rev-vdW-DF2 predicts that Ti in place of one Si atom in the top plane of the Si-terminated MnP-type RhSi(011) surface (b < a < c setting) has a height of Ti relative to the top atomic plane of the clean surface of 0.40 Å, a shift of Ti from its lattice site of 0.41 Å, a r(Ti–nearest Rh) of 2.49 Å, a r(Ti–nearest Si) of 2.73 Å, an AIM atomic charge q_Ti of 1.21 e and a Δr_max (host atoms) of 0.15 Å.
rev-vdW-DF2 predicts that the Ti_Si defect 5.0 Å beneath the Ni/Si-terminated (010) surface of NiSi (b < a < c setting) has a height of Ti relative to the top atomic plane of the clean surface of -4.88 Å, a shift of Ti from its lattice site of 0.27 Å, a r(Ti–nearest Ni) of 2.35 Å, a r(Ti–nearest Si) of 2.73 Å, an AIM atomic charge q_Ti of 1.29 e and a Δr_max (host atoms) of 0.33 Å.